[DFT-PBEsol] Sc4PAsSb2 (P2/m): density of states N(E) averaged over approximately EF ± 0.4 eV = 0.263 states/eV per atom
[DFT (LDA)] Bi10Te3 (R-3m), neutral vacancy on the Bi sublattice (V_Bi) (site 2 of 5), 52-atom cell: density of states N(E) averaged over approximately EF ± 0.4 eV = 0.269 states/eV per atom
[DFT-PBEsol] Sr2Pb2SiGe (Pmn2_1): volume = 28.1 Å3/atom
[DFT (r2SCAN)] HfTi6Sn4 (R-3m), (10-11) surface, 9.5 Å film: average nearest-neighbor distance ⟨dNN⟩ = 2.767 Å, film thickness measured between the outermost atomic centers = 7.978 Å, closest atom–atom distance = 2.703 Å
[SOGGA] MnCu4In (P63mc), neutral Mn-on-In antisite, 36-atom cell: density of states N(E) averaged over approximately EF ± 0.4 eV = 0.460 states/eV per atom, near-EF spin polarization = -20.42 %, total magnetic moment per cell = 28.95 μB, highest spin moment of any atom = 3.875 μB
[SOGGA] Ru5Rh (Cm): density of states N(E) averaged over approximately EF ± 0.2 eV = 0.848 states/eV per atom
[DFT (r2SCAN)] LiNbO3-type ZnSnO3, Ni-for-Sn substitution (Ni_Sn), 1 in 8: a-axis length = 5.244 Å, c-axis lattice parameter = 13.93 Å, doped-site bond distance d_avg, averaged over the 6 nearest neighbours = 1.938 Å, per-atom volume change ΔV/V0 = -2.180 %
[DFT (LDA)] AtBr3 (Cmc2_1): GH = 9.68 GPa, E_Hill = 25.26 GPa, ν (Hill average) = 0.305
[DFT-PBEsol] TlAlPo2 (I4/mcm): a-axis length = 8.558 Å, c-axis lattice parameter = 6.900 Å, crystallographic density Dx = 8.534 g/cm^3, average nearest-neighbor distance ⟨dNN⟩ = 2.927 Å, mean interatomic distance between thallium and its 10 nearest neighbouring atoms = 3.564 Å
[r2SCAN+SOC] (110) Sr4Ca3 surface (I4/mmm), 9.7 Å film (remark: doubtful: it includes the strain energy of another functional's geometry): E_surf = 0.42 J/m²
[DFT-PBEsol] La8As3Se5 (R-3m), neutral vacancy on the Se sublattice (V_Se) (site 1 of 3), 32-atom cell, from the pure elements: formation energy = 4.74 eV
[DFT (r2SCAN)] MgCu2-type ScAl2, neutral vacancy on the Sc sublattice (V_Sc), 24-atom cell: density of states N(E) averaged over approximately EF ± 0.4 eV = 0.459 states/eV per atom
[BEEF-vdW] ordered InP0.75As0.25 (Pm), neutral vacancy on the P sublattice (V_P) (site 1 of 6), 32-atom cell, from the pure elements (remark: doubtful: it includes the strain energy of another functional's geometry): formation energy = 1.96 eV
[hybrid DFT (HSE06)] (100) Au3In4Sn2 surface (I-4m2), 4.6 Å film: calculated bandgap = 0.00 eV
[hybrid DFT (HSE06)] MgPtPdAu (Pmmm), Cd substituting for Mg, 1 in 8: ΔE_sub = 1.16 eV
[hybrid DFT (HSE06)] rutile GeO2 (P4_2/mnm), P-for-Ge substitution (P_Ge), 1 in 16: calculated largest energy gap near the Fermi level = 3.325 eV, calculated highest occupied to lowest unoccupied eigenvalue gap = 0.000 eV; vs lab value: undoped GeO2 (rutile, P42/mnm): band gap = 4.68 eV
[hybrid DFT (HSE06)] Ta2Si (I4/mcm), Cd substituting for Si, 1 in 8: ΔE_sub = 3.90 eV
[DFT-PBEsol] Ga5N2As2Sb (R3m), Si substituting for As (site 1 of 2), 1 in 8 (remark: doubtful: the moment doesn't fit the electron count, so bands are partly filled on this k-mesh): total magnetic moment per cell = 0.556 μB, highest spin moment of any atom = 0.096 μB
[RS-DDH] Zn4SSe3 (P-4m2), As substituting for Se (site 2 of 2), 1 in 12: calculated largest energy gap near the Fermi level = 1.647 eV, calculated highest occupied to lowest unoccupied eigenvalue gap = 0.000 eV, highest spin moment of any atom = 0.293 μB
[rev-vdW-DF2] SrRhF6 (R-3m), neutral H interstitial (H_i), 24-atom cell, from the pure elements (remark: doubtful: it includes the strain energy of another functional's geometry): formation energy = -0.33 eV
[hybrid DFT (HSE06)] Y7Au2Te2 (Imm2), Ag-for-Au substitution (Ag_Au), 1 in 6: density of states N(E) averaged over approximately EF ± 0.4 eV = 0.686 states/eV per atom
[DFT-PBEsol] Cs2RuO2Cl4 (I4/mmm) (remark: doubtful): effective mass of electrons = 8.62 m0
[DFT (r2SCAN)] Zr4P3S (R-3m), neutral vacancy on the S sublattice (V_S), 32-atom cell: density of states N(E) averaged over approximately EF ± 0.4 eV = 0.469 states/eV per atom
[HSE12s] BaYPt2P2 (P-3m1), (11-20) surface, 10.3 Å film (remark: doubtful: it includes the strain energy of another functional's geometry): E_surf = 1.17 J/m²